| crystal | space group | system | theory | net spin moment [μ_B/atom] |
|---|---|---|---|---|
| MnCa$_{2}$I$_{6}$ | P$\bar{3}$1m | at 1 GPa | r2SCAN | 0.56 |
| CrCdKBr$_{6}$ | P312 | +1% biaxial strain in the (0001) plane | HLE17 | 0.33 |